Simulation summary

* magnesium nickel phosphide (MgNi4P3) in P4/mmm, #123: r2SCAN zz component of the Mg electric-field-gradient tensor in its principal axis system -0.50 ×10²¹ V/m², asymmetry parameter η of the Mg EFG tensor 0.00, Mg quadrupolar coupling constant CQ (absolute value) 2.39 MHz, highest Mg NQR frequency 0.718 MHz, zz component of the Ni electric-field-gradient tensor in its principal axis system -3.21 ×10²¹ V/m², asymmetry parameter η of the Ni EFG tensor 0.62
* TaCoRhPd intermetallic in Pmmm, #47: r2SCAN zz component of the Ta electric-field-gradient tensor in its principal axis system 2.67 ×10²¹ V/m², asymmetry parameter η of the Ta EFG tensor 0.44, Ta quadrupolar coupling constant CQ (absolute value) 205 MHz, highest Ta NQR frequency 43.0 MHz, zz component of the Co electric-field-gradient tensor in its principal axis system -1.31 ×10²¹ V/m², asymmetry parameter η of the Co EFG tensor 0.71
* LiTlCeBr6 in P-31c: r2SCAN+rVV10 zz component of the Br electric-field-gradient tensor in its principal axis system 8.30 ×10²¹ V/m², asymmetry parameter η of the Br EFG tensor 0.80, Br quadrupolar coupling constant CQ (absolute value) 61.9 MHz, highest Br NQR frequency 34.1 MHz
* tantalum nickel sulfide (Ta2NiS4) in P-3m1, #164: r2SCAN+rVV10 zz component of the Ni electric-field-gradient tensor in its principal axis system 2.51 ×10²¹ V/m², asymmetry parameter η of the Ni EFG tensor 0.39, Ni quadrupolar coupling constant CQ (absolute value) 9.81 MHz, highest Ni NQR frequency 5.03 MHz, zz component of the Ta electric-field-gradient tensor in its principal axis system -3.51 ×10²¹ V/m², asymmetry parameter η of the Ta EFG tensor 0.53
* calcium copper silicide (Ca2CuSi) in Amm2, #38: r2SCAN zz component of the Cu electric-field-gradient tensor in its principal axis system -6.93 ×10²¹ V/m², asymmetry parameter η of the Cu EFG tensor 0.42, Cu quadrupolar coupling constant CQ (absolute value) 36.9 MHz, highest Cu NQR frequency 19.0 MHz, zz component of the Si electric-field-gradient tensor in its principal axis system 2.63 ×10²¹ V/m², asymmetry parameter η of the Si EFG tensor 0.28
* MgGaSn2 intermetallic in Cmmm, #65: r2SCAN zz component of the Mg electric-field-gradient tensor in its principal axis system 0.20 ×10²¹ V/m², asymmetry parameter η of the Mg EFG tensor 0.30, Mg quadrupolar coupling constant CQ (absolute value) 0.959 MHz, highest Mg NQR frequency 0.283 MHz, zz component of the Ga electric-field-gradient tensor in its principal axis system 1.33 ×10²¹ V/m², asymmetry parameter η of the Ga EFG tensor 0.08
* C12H4Cl8CrN2 in C2/c: r2SCAN+rVV10 zz component of the Cr electric-field-gradient tensor in its principal axis system 4.62 ×10²¹ V/m², asymmetry parameter η of the Cr EFG tensor 0.97, Cr quadrupolar coupling constant CQ (absolute value) 16.8 MHz, highest Cr NQR frequency 9.61 MHz, zz component of the N electric-field-gradient tensor in its principal axis system -2.12 ×10²¹ V/m², asymmetry parameter η of the N EFG tensor 0.65
* C21H23NO5S in P1, #1: r2SCAN+rVV10 zz component of the N electric-field-gradient tensor in its principal axis system -12.6 ×10²¹ V/m², asymmetry parameter η of the N EFG tensor 0.90, N quadrupolar coupling constant CQ (absolute value) 6.25 MHz, highest N NQR frequency 6.10 MHz, zz component of the S electric-field-gradient tensor in its principal axis system 18.3 ×10²¹ V/m², asymmetry parameter η of the S EFG tensor 0.98
* CaLa2Pd9 intermetallic in R-3m, #166: r2SCAN zz component of the Ca electric-field-gradient tensor in its principal axis system 3.61 ×10²¹ V/m², asymmetry parameter η of the Ca EFG tensor 0.00, Ca quadrupolar coupling constant CQ (absolute value) 3.57 MHz, highest Ca NQR frequency 0.764 MHz, zz component of the La electric-field-gradient tensor in its principal axis system 2.28 ×10²¹ V/m², asymmetry parameter η of the La EFG tensor 0.00
* V6RhCu in Pm-3: r2SCAN zz component of the V electric-field-gradient tensor in its principal axis system 2.95 ×10²¹ V/m², asymmetry parameter η of the V EFG tensor 0.98, V quadrupolar coupling constant CQ (absolute value) 3.70 MHz, highest V NQR frequency 0.711 MHz, zz component of the Rh electric-field-gradient tensor in its principal axis system 0.00 ×10²¹ V/m², zz component of the Cu electric-field-gradient tensor in its principal axis system 0.00 ×10²¹ V/m²
* LaZn2Al3 intermetallic in P6/mmm, #191: r2SCAN zz component of the La electric-field-gradient tensor in its principal axis system 1.71 ×10²¹ V/m², asymmetry parameter η of the La EFG tensor 0.00, La quadrupolar coupling constant CQ (absolute value) 8.49 MHz, highest La NQR frequency 1.82 MHz, zz component of the Zn electric-field-gradient tensor in its principal axis system -3.67 ×10²¹ V/m², asymmetry parameter η of the Zn EFG tensor 0.00
* BaCeCuTeSe2 in Cmcm, #63: r2SCAN+rVV10 zz component of the Ba electric-field-gradient tensor in its principal axis system -4.55 ×10²¹ V/m², asymmetry parameter η of the Ba EFG tensor 0.60, Ba quadrupolar coupling constant CQ (absolute value) 25.9 MHz, highest Ba NQR frequency 13.7 MHz, zz component of the Cu electric-field-gradient tensor in its principal axis system -1.25 ×10²¹ V/m², asymmetry parameter η of the Cu EFG tensor 0.78